Simulation summary

Crystal  Symmetry  Case  Method  E_surf [J m-2]
FeCo3Al2 (102)  P4/mmm  -  r2SCAN+rVV10  2.87
Pd4Cu3Al2  I4/mmm  (118) surface  r2SCAN meta-GGA  1.73